DFT results

crystal, symmetry, system, functional, result
CdZnPt2F12, "P-1, no. 2", -, GLLB-SC, calculated bandgap 3.6 eV
Ga3AlO6, "Cm, no. 8", -1.6% isotropic strain within the (100) plane, GFN1-xTB (tight binding), mean atomic volume 11 Å^3/atom